Simulation summary

According to PBEsol+U, Ni2HfTiO6 [R3] (remark: doubtful: it includes the strain energy of another functional's geometry) has an alloy formation enthalpy from the R-3 parent compounds NiTiO3 and NiHfO3 of 0.585 meV/atom.